DFT results

PET-OMat-S (machine-learned potential) run on YFe₄As₂ in P4₂/mnm, no. 136, Si incorporated on the As sublattice, 1 in every 8 substituted finished: substitution energy = -0.1 eV
HSE06 run on TiCuSn₄ in P4/mcc, no. 124, Nb incorporated on the Ti sublattice, 1 in every 4 substituted (remark: doubtful: it includes the strain energy of another functional's geometry) finished: substitution energy = 0.0 eV
TM run on MgCd₂SeTe₂ in P1, no. 1, I incorporated on the Se sublattice (next to 2 Cd and 2 Mg), 1 in every 6 substituted (remark: doubtful: it includes the strain energy of another functional's geometry) finished: substitution energy = 1.3 eV
r2SCAN run on WPt₄ in C2/m, no. 12, Ni incorporated on the Pt sublattice, 1 in every 24 substituted finished: substitution energy = 0.1 eV
HSE06 run on Ga7N3As4 in R3, O substituting for N, 1 in 6 finished: substitution energy = -1.1 eV
PBEsol run on tetragonal Pb₃O₄, Au incorporated on the Pb sublattice (3-fold site), 1 in every 12 substituted finished: substitution energy = 3.4 eV
rVV10 run on WVS₃Se in P3m1, no. 156, I incorporated on the S sublattice (site 1 of 6), 1 in every 18 substituted finished: substitution energy = 1.6 eV
PBEsol run on CdHg6SeTe6 in Imm2, In substituting for Hg (site 1 of 3), 1 in 12 finished: substitution energy = 0.1 eV